Simulation summary

DFT (r2SCAN) run on Al4Te3S3 (space group Cm) finished: mean electron effective mass = 0.48 electron masses
DFT (LDA) run on Cu2In2SiGeSe8 (space group C2) finished: mean electron effective mass = 0.12 electron masses